DFT results

Task: estimate the revPBE result for Cr2MoO9 [#123] (remark: doubtful).
Answer: electronic DOS in a window of about ±0.4 eV centered on the Fermi energy 0.429 states/eV per atom and spin polarisation near the Fermi level -25.76 %

Q: What does GGA-PBE give for ordered PbZr0.5Hf0.5O3 [#123]?
A: The enthalpy of formation is -2.5 eV/atom.

Task: estimate the DFT-LDA result for BaPI [Cc].
Answer: computed minimum direct band gap 0.222 eV

Task: estimate the DFT-LDA result for CoPt2RuSi4 [#6] (remark: doubtful: it includes the strain energy of another functional's geometry).
Answer: enthalpy of formation -0.7 eV/atom